DFT results

Task: estimate the RPBE result for hexagonal nickel(II) sulfide ((0001) in-plane biaxial strain of -1%).
Answer: minimum optical phonon frequency ω_min at the Γ point (imaginary modes negative) 94.81 cm⁻¹

Task: estimate the MS2 result for trigonal tellurium (space group No. 152).
Answer: minimum optical phonon frequency ω_min at the Γ point (imaginary modes negative) 86.99 cm⁻¹

Q: What does PET-OMAD-S (machine-learned potential) give for a sheet of MoSSe?
A: The minimum optical phonon frequency ω_min at the Γ point (imaginary modes negative) is 200.9 cm⁻¹.

Q: What does PBEsol give for calcium hafnium tin oxide (Ca₂HfSnO₆) (space group No. 38)?
A: The minimum optical phonon frequency ω_min at the Γ point (imaginary modes negative) is -165.0 cm⁻¹ and the average ε∞ is 4.139.

Q: What does r2SCAN give for TiSiO4 (space group F-43m)?
A: The minimum optical phonon frequency ω_min at the Γ point (imaginary modes negative) is -37.72 cm⁻¹.

Q: What does PET-OMat-S (machine-learned potential) give for Cu₂PbNP (space group No. 123)?
A: The minimum optical phonon frequency ω_min at the Γ point (imaginary modes negative) is -139.7 cm⁻¹.

Task: estimate the SevenNet-0 (machine-learned potential) result for indium gallium aluminum arsenide (InGaAlAs₃) (space group No. 156).
Answer: minimum optical phonon frequency ω_min at the Γ point (imaginary modes negative) 42.59 cm⁻¹

Q: What does PET-MAD-S 1.6 (machine-learned potential) give for rhenium molybdenum oxide (Re₃MoO₁₂) (space group No. 123)?
A: The minimum optical phonon frequency ω_min at the Γ point (imaginary modes negative) is -74.94 cm⁻¹.